Calculated properties

Crystal	Space group	Theory	Result
Ta₅B₂As	I4/mcm	r2SCAN	formation energy per atom -0.70 eV per atom
Zn₂GaMoN₄	Pmn2₁	r2SCAN	bulk modulus K 170 GPa